Computed values

According to r2SCAN+rVV10 with HSE06 band edges, a W0.5Mo0.5S2/PtTeSe heterobilayer (remark: this method failed a lab check: barrier for holes) has a hole barrier from the lower sheet into the upper of 0.406 eV.

At the r2SCAN+rVV10 with HSE06 band edges level, the ZnTiO3(0001) (R-3)/Al5C3N(0001) (P63/mmc) interface shows a valence offset (film less substrate) of -2.33 eV and a conduction offset (film less substrate) of 0.125 eV.

At the r2SCAN+rVV10 level, a LaNi2(111) (Fd-3m)/Ru(0001) (P63/mmc) stack shows a work of separation of 3.28 J/m², a shortest distance across of 2.53 Å and a contact potential of -1.96 eV.

According to r2SCAN, Ti3O4 (I4/mmm) (partner: Cu(001), face: (0 0 1)) has a work of adhesion to Cu(001) by r2SCAN of 1.00 J/m².

At the r2SCAN+rVV10 level, a Ti2AlN(0001) (P63/mmc)/La2O2Te(101) (I4/mmm) stack (remark: this method failed a lab check: work of separation) shows a work of separation of 1.28 J/m².

At the r2SCAN+rVV10 level, a LaAlO3(110) (Pm-3m)/CaSnO3(010) (Pnma) stack shows a work of separation of 2.01 J/m², a shortest distance across of 1.88 Å and an interface dipole of 0.0382 eV.

According to r2SCAN+rVV10 with HSE06 band edges, the NaMgF3(001) (Pnma)/SiO2(10-10) (P3221) interface has a valence offset (film less substrate) of -1.26 eV and a conduction offset (film less substrate) of 0.481 eV.

At the r2SCAN+rVV10 with HSE06 band edges level, YB4(001) (P4/mbm)/Sr4As2O(001) (I4/mmm) (remark: this method failed a lab check: a barrier's change between two metals on one substrate) shows an electron barrier of 1.27 eV and a hole barrier of 0.480 eV.

According to r2SCAN+rVV10, a Zr(0001) (P63/mmc)/AlAs(110) (F-43m) stack (remark: this method failed a lab check: work of separation) has a work of separation of 2.57 J/m².

At the r2SCAN+rVV10 with HSE06 band edges level, TiB(101) (Pnma)/SrN2O6(100) (Pa-3) (remark: this method failed a lab check: a barrier's change between two metals on one substrate) shows an electron barrier of 0.664 eV and a hole barrier of 5.12 eV.

According to r2SCAN+rVV10, a Cr(111) (Im-3m)/CdS(0001)B (P63mc) stack, lattice match 2 has a shortest distance across of 2.27 Å and an interface dipole of -1.55 eV.

At the r2SCAN level, the 4H-SiC/a-Si0.8Sc0.2O1.9 interface (remark: a learned potential made the glass) shows an insulator density of 2.40 g/cm³ and an insulator's optical permittivity of 2.38.

At the r2SCAN+rVV10 level, a LaVO4(010) (P21/c)/Si(111) (Fd-3m) stack shows a shortest distance across of 1.72 Å.

At the r2SCAN+rVV10 with HSE06 band edges level, the Co(0001)–monolayer MoS2 interface (remark: this method failed a lab check: a barrier's change between two contacts, against spectra) shows an electron barrier of 0.696 eV and a hole barrier of 1.38 eV.

According to HSE06 + spin-orbit coupling, Al0.1875Ga0.8125As/Al0.6875Ga0.3125As on GaAs(001) has an electron barrier from the first layer into the second of 0.131 eV, a hole barrier from the first layer into the second of 0.289 eV, a theoretical first layer's gap of 1.53 eV and a theoretical second layer's gap of 1.95 eV.

At the r2SCAN+rVV10 with HSE06 band edges level, Pnna GeAsSe(001) on P-31m Li2ZrF6(20-21) shows a valence offset (film less substrate) of 5.75 eV and a conduction offset (film less substrate) of -0.957 eV.